r²SCAN+U shifted to the HSE06 gap gives ZnV₄(PO₄)₆ in P-1, no. 2 a direct absorption onset at α = 1 μm⁻¹ of 2.81 eV, a calculated optical absorption onset relative to Eg of 0.08 eV, a direct absorption onset at α = 10 μm⁻¹ of 3.06 eV, an α_direct at λ = 589 nm of 0.00 per μm and a photovoltaic efficiency limit of a 0.5 μm film from direct optical transitions of 6.5 %.
r²SCAN predicts that Sc₂Pd₂GaAl₃ in Cm, no. 8 has a CIELAB lightness of 78, an a* value of 1, a CIELAB b* of 6 and a CIELAB chroma C* of 6.
r²SCAN predicts that SrLaIr₂Ge₄ in Amm2, no. 38 has an average Sr Bader charge of 1.40 e, an average La Bader charge of 1.59 e, an average Ir Bader charge of -1.23 e and an average Ge Bader charge of -0.13 e.
r²SCAN gives MgPt3B in C2 a heat of formation of -0.60 eV atom⁻¹.
r²SCAN+rVV10 shifted to the HSE06 gap gives Li₂SrBr₄ in C2/m, no. 12 a long-wavelength limit of the optical refractive index n∞ of 1.70, a high-frequency relative permittivity of 2.89, a n at 589 nm of 1.73, a long-wavelength birefringence of 0.022, a birefringence at 589 nm of 0.023 and an Abbe number (νd) of 37.
r²SCAN gives La2ScPd4Ga3 in P-4m2 a real part of the relative permittivity at 633 nm of -3.5 and an imaginary part of the relative permittivity at 633 nm of 14.
r²SCAN predicts that Sc₇Pt₃ in P6₃mc, no. 186 has a heat of formation of -0.87 eV atom⁻¹.
HSE gives CuFeCrO₄ in P4₁22, no. 91 a calculated band gap of 3.15 eV.